DFT results

At the GW (G0W0 from PBE) level, SnGeO<sub>4</sub> [Cmmm, #65] (+3% uniaxial deformation along [001], cell otherwise fixed) shows a calculated VBM–CBM gap of 1.93 eV.